Task: estimate the r2SCAN+rVV10 result for a surface Ti atom (bonded to 5 N, and to O of the adsorbate; 0.1 Å below the adsorbate-free surface's top heavy atom) beside intact adsorbed AlMe2(OiPr) on bare TiN(100) (coverage 0.86 per nm²).
Answer: smallest bonded Ti–N distance 2.03 Å, distance from Ti to its farthest bonded N neighbor 2.24 Å and surface–adsorbate Ti–O bond length 2.10 Å